compound & symmetry & system & method & result \\
\hline
cubic LiLuNiPb & #216 & - & PBEsol+DMFT & long-time d-shell moment in the paramagnet (maximum over sites) 0.025 μ_B; max. instantaneous d moment 0.974 μ_B \\
BiTe & Fm-3m & -1.5% biaxial strain in the (001) plane & OFR2 & computed bandgap 0.00 eV \\
orthorhombic ordered LaScHf₀.₅Zr₀.₅Pt₂ & #21 & [100]–[001] shear strain: +6.75% & AM05 & D(E) averaged from about 0.2 eV below to about 0.2 eV above EF 0.929 states/eV per atom \\
BaLa2Ir & R-3m & +0.5% biaxial strain in the (0001) plane & vdW-DF-cx & D(E) averaged from about 0.2 eV below to about 0.2 eV above EF 0.932 states/eV per atom; total energy per atom referenced to zero strain 0.416 meV atom⁻¹; mean in-plane normal stress in the tension-positive convention 0.320 GPa \\
orthorhombic V₆CrFe & #65 & 5 GPa & MS2 & computed bandgap 0.00 eV \\
triclinic Cu₄P₃Se₄ & #2 & - & PET-OMAD-S (machine-learned potential) & shear modulus (VRH average) 23.18 GPa; Hill Young's modulus EH 58.85 GPa; νH 0.269; polycrystalline longitudinal sound velocity 3.761 km s⁻¹; transverse sound velocity vt of the polycrystalline aggregate 2.113 km s⁻¹; elastic-constant Debye temperature TD 261.1 K \\
orthorhombic Ba₃SSe₂ & #71 & - & r2SCAN & average volume per atom 35.5 Å3/atom \\
tetragonal Cs₂SnCl₄I₂ & #139 & - & MACE-MPA-0 (machine-learned potential) & average volume per atom 39.2 Å3/atom \\